First-principles data

formula, symmetry, case, method, result
Na2BeS2, Ibam, -, DFT (r2SCAN), lattice constant a 5.967 Å; lattice constant b 11.17 Å; lattice constant c 5.499 Å; density 2.159 g/cm³; mean distance to the nearest neighbour 2.405 Å; mean distance from Na to its 10 nearest neighbours 3.016 Å
AgPbSeF, P4/nmm, -0.5% equibiaxial strain in (001), DFT (r2SCAN), lattice constant a 4.107 Å; lattice constant c 9.589 Å; density 8.482 g/cm³; mean distance to the nearest neighbour 2.663 Å; shortest distance from F to its first shell of neighbours 2.542 Å; longest distance from F to its first shell of neighbours 2.542 Å
RuCo3Al4, P4/mmm, -, DFT (r2SCAN), lattice constant a 2.872 Å; lattice constant c 11.46 Å; density 6.777 g/cm³; mean distance to the nearest neighbour 2.474 Å
Cs3TlF4, R3m, +2% biaxial strain in the (0001) plane, hybrid DFT (HSE06), lattice constant a 8.716 Å; lattice constant c 10.19 Å; density 5.048 g/cm³; mean distance to the nearest neighbour 2.730 Å; shortest distance from Tl to its first shell of neighbours 2.431 Å; longest distance from Tl to its first shell of neighbours 2.431 Å